First-principles data

With LDA, we obtain for Pt4SSe2Te5 (space group P3m1, #156) a DOS near E_F (about ±0.4 eV) of 0.371 states/eV per atom.
Calculations on Zr_Ti in Ti-Au-Al compound TiAuAl2 (space group P4/mmm, #123) (25% Zr) with AM05+SOC yield a DOS near E_F (about ±0.4 eV) of 0.466 states/eV per atom.
With optB86b-vdW, we obtain for neutral V_Hf (next to 3 P) in Hf4Bi2AsP (space group P-3m1, #164) (32-atom cell) a DOS near E_F (about ±0.4 eV) of 0.464 states/eV per atom.
With PBEsol, we obtain for neutral V_Sr in Sr-Ir-Pt compound Sr6IrPt (space group P-31c, #163) (32-atom cell) a DOS near E_F (about ±0.4 eV) of 0.602 states/eV per atom.
Calculations on the Cu-Ir-Al compound CuIr2Al4 (space group P4/mmm, #123) with PBEsol yield a DOS near E_F (about ±0.4 eV) of 0.363 states/eV per atom.
Calculations on Br_S (next to 3 Ti) in TiMoS2Se2 (space group P3m1, #156) (1 in 8) with rVV10 yield a DOS near E_F (about ±0.4 eV) of 0.349 states/eV per atom.
Calculations on Ir_Co in Co-Pt compound CoPt3 (space group I4/mmm, #139) (1 in 8) with r2SCAN yield a DOS near E_F (about ±0.4 eV) of 1.008 states/eV per atom, a spin polarization near E_F of -19.26 %, a total spin magnetic moment of the cell of 22.83 μB and a largest local magnetic moment (spin contribution) of 2.242 μB.
With HSE06, we obtain for the W-Ir compound WIr (space group Cmmm, #65) a DOS near E_F (about ±0.4 eV) of 0.552 states/eV per atom.
Calculations on a neutral Sr vacancy in SrCa2Au (space group P4/mmm) (32-atom cell) with LDA yield a DOS near E_F (about ±0.4 eV) of 0.936 states/eV per atom.
Calculations on the Ta-Ru compound Ta3Ru (space group P4/mmm, #123) with r2SCAN yield a DOS near E_F (about ±0.4 eV) of 0.496 states/eV per atom.
With PBEsol, we obtain for Mn_Cr in Hf-W-Cr compound HfWCr4 (space group F-43m, #216) (1 in 16) a DOS near E_F (about ±0.4 eV) of 1.130 states/eV per atom.
With PBEsol, we obtain for the copper indium antimonide Cu2In2Sb (space group C2/m, #12) a DOS near E_F (about ±0.4 eV) of 0.401 states/eV per atom.
With LDA, we obtain for auricupride (AuCu3) a DOS near E_F (about ±0.4 eV) of 0.288 states/eV per atom.
With SOGGA, we obtain for Cr3Si-type Mo3Sn a DOS near E_F (about ±0.4 eV) of 0.571 states/eV per atom.
Calculations on Ta3NbW2C3 (space group P3m1) with PBEsol yield a DOS near E_F (about ±0.4 eV) of 0.370 states/eV per atom.
With WC, we obtain for neutral V_Ag (site 1 of 5) in Ag-In compound Ag5In3 (space group P3m1, #156) (32-atom cell) a DOS near E_F (about ±0.4 eV) of 0.327 states/eV per atom.